Calculated properties

## LiMnSO4F in P-1, triclinic
r²SCAN+U shifted to the HSE06 gap results
n_∞: 1.58
high-frequency dielectric constant: 2.50
index of refraction at 589 nm: 1.59
long-wavelength birefringence: 0.018
589 nm birefringence: 0.018
Abbe number (ν_d): 73

## C17H10AgF5N4O2 in P-1, triclinic
r²SCAN+rVV10 results
heat of formation: -0.32 eV atom⁻¹

## AlFeSrO4 in I-4, tetragonal
r²SCAN+U results
magnetization M: 0.00 μB/atom

## Tl2Na2P2S6 in C2/m, monoclinic
r²SCAN+rVV10 results
DOS effective mass m_d* of the conduction band: 0.58 m₀
conduction-band effective DOS at 300 K: 1.1e+19 cm⁻³
energy separation to the next conduction band: 0.95 eV
effective hole mass: 0.92 m₀
effective hole mass for density of states calculations: 2.1 m₀
hole effective density of states (Nv) at 300 K: 7.5e+19 cm⁻³

## Ga3Sc2Si2 in C2/m, monoclinic
DFT-r2SCAN results
average Bader volume of Sc: 11.5 Å3
average Bader volume of Ga: 18.1 Å3
average Bader volume of Si: 20.8 Å3

## CsI2Br (cesium diiodobromide) in Pnma, orthorhombic
r²SCAN+rVV10 results
number of electrons in occupied 5p states per Cs atom: 6.0
centroid of the occupied Cs 5p PDOS (E_VBM = 0): -7.02 eV
number of electrons in occupied 5p states per I atom: 5.1
centroid of the occupied I 5p PDOS (E_VBM = 0): -1.49 eV
number of electrons in occupied 4p states per Br atom: 5.5
centroid of the occupied Br 4p PDOS (E_VBM = 0): -1.30 eV

## Mo2N (dimolybdenum nitride) in Pmm2, orthorhombic
DFT-r2SCAN results
average Bader volume of Mo: 13.5 Å3
average Bader volume of N: 8.9 Å3

## SnTiF6 in P2/c, monoclinic
r²SCAN+rVV10 results
electric field gradient V_zz at Ti: 4.55 ×10²¹ V/m²
quadrupole asymmetry parameter for titanium: 0.06
Ti quadrupolar coupling constant C_Q (absolute value): 27.2 MHz
Ti NQR frequency ν_NQR (highest line): 5.83 MHz
electric field gradient V_zz at Sn: -15.9 ×10²¹ V/m²
quadrupole asymmetry parameter for tin: 0.45